## bare SnO2 rutile (110), etch step *OH + *OH → *O + H2O(g) (H2O forming from OH and a neighbouring OH; once the site has reacted with 2 HCl), simulation box with 1.29 nm² in-plane area
r2SCAN+rVV10 results
remark: not checked against measurements; other bonds change too; sensitive to the slab's thickness; the initial surface may have a lower form
reaction energy (to the separated products, at the best site found): 2.49 eV

## anatase titanium(IV) oxide (I41/amd), substitutional zinc impurity at the titanium site, overall spin moment 1 μB when the defect charge is -1, 0 μB when it is -2
DD-r2SCAN + one-dimensional multiphonon theory with HSE06 coupling results
remark: one charge is never the lowest (negative U); the host also self-traps holes; from an extrapolated curve; near or past the s-wave limit, so it only shows fast capture; such values missed their lab check badly, and real capture can be far faster
direct multiphonon capture cross-section at 300 K (hole capture at charge -2): 8.4e-14 cm²

## 4H-SiC (P63mc), As on Si's site next to vanadium (V, which isn't a vacancy) on Si's site, in its lowest form at each charge
HSE06 results
remark: not checked against measurements
relaxation volume (charge 0): 7.8 Å³
slope of the formation energy with tensile biaxial strain in the (001) plane (charge 0): -232 meV/%
slope of the formation energy with tensile strain under uniaxial stress along [100] (charge 0, minimum over orientations): -93 meV/%
slope of the formation energy with tensile strain under uniaxial stress along [100] (charge 0, maximum over orientations): -91 meV/%

## magnesium aluminium oxide spinel (Fd-3m), substitutional hafnium impurity at the magnesium site
HSE06 results
remark: a further charge may be stable
lowest stable charge: -1 e

## monoclinic HfO2 (P21/c), S on O's site next to interstitial H, charge 0, spin 1/2, on the O site with 3 Hf at a mean 2.08 Å, about C1 symmetry, nucleus: O with 3 Hf at 2.08 to 2.12 Å, 4.16 Å from the atom with the most spin
HSE06 results
remark: this charge is never the stable one
net p spin on the atom (in its PAW sphere): 0.021 electrons

## cubic boron nitride, molybdenum hopping between interstitial positions, path: the lowest for long-range travel, charge +2
HSE06 results
remark: a rival form or path lies close; not checked against measurements
migration volume (positive if pressure raises the barrier): -3.3 Å³
slope of the migration barrier with tensile biaxial strain in the (001) plane (minimum over orientations): 71 meV/%
slope of the migration barrier with tensile biaxial strain in the (001) plane (maximum over orientations): 209 meV/%
slope of the migration barrier with tensile strain under uniaxial stress along [110] (minimum over orientations): -30 meV/%
slope of the migration barrier with tensile strain under uniaxial stress along [110] (maximum over orientations): 230 meV/%

## wurtzite aluminium nitride, substitutional oxygen impurity at the nitrogen site paired with a substitutional silicon impurity at the aluminum site, charge +1, spin 1/2, about Cs symmetry, nucleus: Al with 4 N at 1.87 to 1.92 Å, 3.02 Å from the atom with the most spin, mean of 2 alike
DD-PBE0 on HSE06 geometries results
remark: this charge is never the stable one
quadrupole coupling eQVzz/h of ²⁷Al: 4.20 MHz
net spin on the atom (in its Voronoi cell): 0.013 electrons

## near-interface V_O–H defect in the m-HfO2(001)/a-SiO2 stack, distance to interface 1 = 0.2 Å, in m-HfO2
HSE06 results
remark: one site in one model; the passivant doesn't stay bonded at the defect; its depth differs with its charge; this method missed its lab check
isotropic Hf-177 hyperfine coupling of the atom with the most spin (charge state +2): -17.2 MHz

## (100) surface of Si0.5Ge0.5 in the 2×1 reconstruction with one H at each end of every dimer, etch step (*Ge)2(*SiH)Ge• + SF6(g) → (*Ge)2(*SiH)GeF + SF5(g) (the dangling bond taking F from SF6), simulation box with 1.22 nm² in-plane area
HSE06-D3(BJ)//r2SCAN+rVV10 with a ωB97M-V cluster correction results
remark: not checked against measurements; one random arrangement of the alloy
adsorption energy before reaction (negative if bound): -0.23 eV
reaction energy (from the separated reactants to the separated products): -0.38 eV
reaction energy (from the separated reactants to the adsorbed products, before desorption): -0.72 eV
desorption energy of the gaseous product: 0.34 eV

## amorphous GaZnO_x (Ga/Zn = 1/2), O atom (bonded to 1 Ga and 3 Zn; 3.24 Å from the defect) at an O vacancy holding one H (charge +1; as H on metal; the missing O was bonded to 1 Ga and 3 Zn; nearest metals Ga at 1.8 Å, Zn at 2.3 Å, Zn at 2.4 Å, Zn at 2.5 Å and Zn at 3.6 Å)
r2SCAN results
remark: not checked against measurements; a learned potential made the glass; without the cell's charged background, about 0.2 eV higher per unit of positive charge; with the core hole its sign may differ
initial-state O 1s binding-energy shift (relative to its element's mean in the defect-free film): 0.53 eV
initial-state O 1s binding-energy shift (relative to the same atom without the defect): 0.30 eV

## amorphous GaZnO_x (Ga/Zn = 5/1), Ga atom (bonded to 5 O; 3.89 Å from the defect) at interstitial H (charge -1; as H on metal; nearest metals Ga at 1.6 Å, Zn at 1.9 Å, Ga at 3.0 Å, Ga at 3.2 Å and Ga at 3.2 Å)
LAK on r2SCAN geometries results
remark: such values missed their lab check; a learned potential made the glass; usually not the lowest form at this charge
quadrupole coupling C_Q of ⁷¹Ga: -21.2 MHz

## hydrogen interstitial (H_i) in a-In-Ga-Zn-O with In:Ga:Zn = 1:3:6, 154-atom model no. 1, E_F = E_CBM, chemical potential from ½H2
r2SCAN results
remark: a learned potential made the glass; the activation energy is too high, to judge by measurements
lowest formation energy plus long-range migration barrier (charge +1): 0.11 eV

## m-HfO2 (001) slab in vacuum (P21/c, 6 cation layers), (2×1) surface supercell, unpassivated, 2 Lu_Hf + 1 V_O per 53 Å², dopants in the central layers
r2SCAN+rVV10 results
remark: not checked against measurements
mean change on doping in the bond vectors of cation layer 1 (counted from the surface, mean of both faces): 0.04 Å
mean change on doping in the bond vectors of cation layer 2 (counted from the surface, mean of both faces): 0.08 Å
mean change on doping in the bond vectors of cation layer 3 (counted from the surface, mean of both faces): 0.26 Å

## O interstitial near the amorphous HfO2/amorphous In2O3 interface, 3.1 Å into the amorphous HfO2 from interface 1, bonded to 3 Hf at charge 0, bonded to 3 Hf at charge -2, Fermi level at the VBM of amorphous In2O3, against O2 molecules
r2SCAN results
remark: one site in one model; not converged with the cell's size; its depth differs with its charge; not checked against measurements
formation energy (charge -1): 1.02 eV

## clean Ge(001)-2x1, reaction Si3H8(g) → Si3H7* + H* (dissociative adsorption) at neighbouring atoms of two dimers in one row (bare Ge and bare Ge), slab model with a 2.56 nm² lateral cell
r2SCAN+rVV10 results
remark: this method missed its lab check on barriers
activation barrier (from the adsorbed state): 0.56 eV
transition-state energy (relative to the separated reactants): -0.22 eV
reverse barrier: 1.58 eV
overall barrier (largest rise from any state to a later one): 0.56 eV

## clean Ta-terminated θ-TaN(0001) surface with an adsorbed Zn_3 cluster, lowest total energy among the structures sampled, no cluster-surface reaction
RPBE results
remark: the same calculation in r2SCAN+rVV10 missed its lab check
binding energy per atom against isolated adatoms (positive if bound): -0.05 eV
energy to detach one atom as an isolated adatom: -0.03 eV
energy per atom relative to the bulk metal: -0.61 eV
binding energy per atom against free atoms (positive if bound): 1.35 eV

## otherwise H-covered Si(111), band of the antisymmetric deformation of GeH3 bonded to Si (4 modes per cell) at the reacting site after the step Ge2H6(g) → GeH3* + GeH3* (at two neighbouring top atoms (bare Si and bare Si)), 1.2 nm² cell
rev-vdW-DF2 results
remark: not checked against measurements; the product may have lower forms
infrared intensity (per cell, field normal to the surface): 0.2 km/mol

## (CH3)3CNH2 on the Ru(0001) surface at a p-cymene precoverage of 0.6 molecules nm⁻², 1.59 nm² cell, cymene: p-cymene
r2SCAN+rVV10//rev-vdW-DF2 results
remark: the same calculation in rev-vdW-DF2 missed its lab check on clean surfaces
adsorption energy (negative if bound): -1.45 eV

## a-Si4O5N2, reaction Si-N + HCl → Si-Cl + H-N of one molecule with one Si-N bond, attack at Si bearing 1 O and 3 N, one 1.71 Å bond chosen as representative, leaving N attached to 3 Si with its other bonds 113° and 119° from it
r2SCAN+rVV10 results
remark: a learned potential made the glass; the highest of 2 saddles; the attacked bond doesn't fully break
zero-point correction to the transition-state energy (relative to the free gas and the empty glass): 0.02 eV

## loss of one F atom from adsorbed SiH2F2 to the Si/Ti-terminated Ti5Si3(0001) surface, leaving SiH2F* and F*
RPBE//rev-vdW-DF2 results
remark: not checked against measurements; the program warned about an electronic state
reaction energy (each species adsorbed separately): -0.82 eV

## an As vacancy with added F near the interface of Al2O3 on cation-terminated In0.5Ga0.5As(001), 7.9 Å into the In0.5Ga0.5As from interface 1, the upper cation-terminated (001) face of In0.5Ga0.5As against Al2O3
HISS results
remark: one site in one model; not checked against measurements
binding energy (positive if bound) relative to a free F atom (charge +1 before and after): 4.30 eV
binding energy (positive if bound) relative to a free F atom (charge 0 before and after): 5.08 eV
binding energy (positive if bound) relative to a free F atom (Fermi level at the VBM of In0.5Ga0.5As): 5.12 eV
binding energy (positive if bound) relative to a free F atom (Fermi level at mid-gap of In0.5Ga0.5As): 4.70 eV
binding energy (positive if bound) relative to a free F atom (Fermi level at the CBM of In0.5Ga0.5As): 4.95 eV

## a-In–Ga–Zn–O with cation ratio In:Ga:Zn = 10:1:1, O atom (bonded to 4 In; 3.34 Å from the defect) at interstitial H (charge -1; as a hydroxyl; nearest metals In at 2.6 Å, In at 2.6 Å, In at 2.8 Å, In at 2.9 Å and Zn at 2.9 Å)
LAK on r2SCAN geometries results
remark: such values missed their lab check; a learned potential made the glass; metals trap two of the electrons, and in HSE06 such forms are almost never as stable as charge +1; includes a lasting rearrangement of the glass
quadrupole coupling C_Q of ¹⁷O: 2.81 MHz

## amorphous InGaO_x (In/Ga = 1/2), O atom (bonded to 2 In and 2 Ga at 1.88 to 2.27 Å), no defects, quench #4
HSE06 on r2SCAN geometries results
remark: such values missed their lab check; a learned potential made the glass
quadrupole coupling C_Q of ¹⁷O: 1.72 MHz

## reaction Rh(EtCp)(cod)* → Rh(cod)* + (EtCp)* on Rh(111) precovered with 10.2 H per nm², 1.57 nm² cell, cod: 1,5-cyclooctadiene
harmonic transition-state theory on rev-vdW-DF2 results
remark: this method missed its lab check on clean surfaces' barriers; the path may rise further; any barrier to entering the layer is left out; only an estimate, as no saddle converged; may be too fast, as any rise to the separated fragments isn't counted
log10 of the reaction probability per collision from the gas (300 °C, if the layer doesn't block it): 0.0

## Sn(NMe2)4 adsorbed on bare GaN(10-10), intact molecule, surface coverage 1.01 nm^-2
ωB97M-V//r2SCAN+rVV10 results
remark: not checked against measurements
adsorption energy (negative if bound): -4.92 eV

## α-cristobalite SiO2(101) with a single-silanol density of 4.9 nm⁻², reaction O-H* + Si(OMe)4 + H2O → O-Si(OMe)3* + MeOH + H2O (first ligand exchange), simulation box cross-sectional area: 1.63 nm2
HSE06-D3(BJ)//r2SCAN+rVV10 results
calculated gap of the thin slab with its surface states (before the step): 7.75 eV
highest occupied level of the slab (before the step, relative to vacuum): -9.20 eV
lowest unoccupied level of the slab (before the step, relative to vacuum): -1.44 eV
calculated gap of the thin slab with its surface states (after the step, with any gaseous product gone): 7.34 eV
highest occupied level of the slab (after the step, with any gaseous product gone, relative to vacuum): -8.16 eV
lowest unoccupied level of the slab (after the step, with any gaseous product gone, relative to vacuum): -0.82 eV

## aqueous cleavage of the Ge-Si bond of Ge(OH)2-Si on an edge of a ten-atom cage cut from silicon and capped with H, as on a (100) face, with Si elsewhere (a cluster model of SiGe) by F⁻, associative pathway, 3 additional explicit waters, etchant concentration 1 mol/L
PBE0-D3(BJ)/SMD//B3LYP-D4 results
remark: this method missed its lab check
Gibbs energy of the reactant complex relative to the separated reactants (25 °C): 18.6 kJ/mol
Gibbs energy of the first transition state relative to the separated reactants (Ge-F forms, 25 °C): 55.8 kJ/mol
Gibbs energy of the first intermediate relative to the separated reactants (adduct, 25 °C): 43.2 kJ/mol
Gibbs energy of the second intermediate relative to the separated reactants (with the bond broken and a new group on the center, 25 °C): 98.5 kJ/mol
Gibbs energy of the third transition state relative to the separated reactants (H transfer, 25 °C): 115.9 kJ/mol
Gibbs energy of the product complex relative to the separated reactants (25 °C): 60.1 kJ/mol

## P (Cmce), black-phosphorus-type structure, axes a < c < b
rev-vdW-DF2 results
lattice constant a: 3.330 Å
lattice constant b: 10.510 Å
lattice constant c: 4.356 Å

## GaAs (F-43m), interstitial Cu at the Ga core of the perfect 60° dislocation, Burgers vector 1/2⟨110⟩, line along ⟨110⟩, glide plane (111), core structure: glide set, with a 5/7 ring and a single period, one defect per 16.0 Å of line
HSE06 on r2SCAN geometries results
remark: the same calculation in r2SCAN missed its lab check in Si; includes the potential of a charged line, which depends on the cell
binding energy to the dislocation (positive if they attract, Fermi level 0.17 eV above the valence band): 0.21 eV
binding energy to the dislocation (positive if they attract, Fermi level 1.08 eV above the valence band): 1.19 eV

## monoclinic ZrO2 (P21/c), La on Zr's site next to N on O's site, charge -1, spin 1/2, on the O site with 4 Zr at a mean 2.21 Å, about C1 symmetry, nucleus: Zr with 6 O at 2.05 to 2.36 Å and 1 N at 2.19 Å, 2.19 Å from the atom with the most spin
PBEsol on HSE06 geometries results
remark: this charge is never the stable one
quadrupole coupling eQVzz/h of ⁹¹Zr: -30.7 MHz
net spin on the atom (in its Voronoi cell): -0.003 electrons

## O vacancy close to the GaAs(110)/HfO2 interface, depth 2.0 Å into a-HfO2 above interface 1, the upper GaAs(110) face, bonded to 3 Hf
HSE06 results
remark: one site in one model; the glass itself may hold the carrier; this method missed its lab check; includes rebonding
mass-weighted displacement ΔQ between the charge states (0/-2): 14.9 amu^½ Å

## zinc-blende InAs (F-43m), Cr on In's site, charge +1, 2 unpaired electrons, no free-carrier scattering, 1e20 defects/cm³, 300 K, relaxation-time approximation
HSE06 (partly with r2SCAN force constants) + T-matrix and Boltzmann transport results
remark: the same calculation in r2SCAN missed its lab check on dopants that give free carriers; the defect's scattering is probably a little low; leaves out scattering by the defect's spin or reorientation
phonon frequency (below which 50% of the heat is carried): 0.98 THz
phonon mean free path (below which 50% of the heat is carried): 420 nm